Simulation summary

* CaTi2O5 in Pbam, #55, self-localized hole: r²SCAN self-trapping energy 0.72 eV, energy level above the valence band maximum 2.29 eV, energy cost of the lattice distortion 1.57 eV
* Sr6HfO8 in Fm-3m, (210) surface, ending in O over Sr2HfO2, from the bulk band edges: HSE06 conduction band minimum below the vacuum level 0.43 eV
* bixbyite indium oxide in Ia-3, #206, vacancy–N defect pair (VO–NO): HSE06 (remark: the host may rearrange around N_O–v_O(+6); N_O–v_O(+6) may not be converged) metastable charge-state transition level (+6/+5) referenced to the VBM 0.61 eV, metastable charge-state transition level (+6/+5) under the CBM 1.99 eV
* V5As4 in I4/m, #87, (100) slab, As-terminated, with V beneath: r²SCAN surface formation energy 1.22 J m-2